Simulation summary

ZrTa₂AlC₂ (P6₃/mmc) was studied in DFT (r2SCAN), where its average volume per atom equals 13.9 Å³/atom.
Within r2SCAN+U+rVV10, GaMoO₄ (I4₁md) is found to have an E_form of -2.04 eV/atom.
SnSiO₃ (P2/c) was studied in hybrid DFT (HSE06), where its calculated band gap equals 3.39 eV.
Within LDA against the same mixture relaxed again, Ni₃Si₄ (R3̄m) (compare: mixture) is found to have an energy above the competing phase assemblage in the local-density approximation of 48 meV per atom.
Within r2SCAN+rVV10, silver(II) hexafluoroantimonate (P1̄) is found to have a modulus of rigidity (G) of 11 GPa and an elastic modulus of 28 GPa.
Within DFT (r2SCAN), ZrTa₉Si₆ (Amm2) (treated as non-magnetic) is found to have an average volume per atom of 16.2 Å³/atom.
Within r2SCAN+rVV10, CaCdSb₂ (Pnma) is found to have an average volume per atom of 27.3 Å³/atom.
Within r2SCAN+rVV10, Cs2S2 (Immm) is found to have a ρ of 3.30 g cm⁻³, an energy above the convex hull of competing phases of 12 meV per atom and a cohesive energy of 3.08 eV/atom. As measured, it has a density of 3.83 g/cm³.
Within DFT (r2SCAN), the neutral point defect v_Ge in AlGe (P2₁/c) is found to have an E_f(VX) for the most electronegative element X of 2.06 eV and a change in total supercell magnetisation on introducing a vacancy of 0.00 μ_B.
Within DFT (r2SCAN), GaMo₄Se₄S₄ (F4̄3m) is found to have a ρ of 5.76 g cm⁻³, an energy above the convex hull of competing phases of -23 meV per atom and a cohesive energy of 4.47 eV/atom.
Sn₁₅ReTe₁₆ (R3m) was studied in r2SCAN+rVV10, where its ρ equals 6.71 g cm⁻³, its energy above the convex hull of competing phases equals 108 meV per atom, its cohesive energy equals 3.29 eV/atom and its density of states at the Fermi level equals 0.04 per eV per atom.
TaO (Pm-3m) was studied in DFT (PBEsol), where its bulk modulus B equals 284 GPa.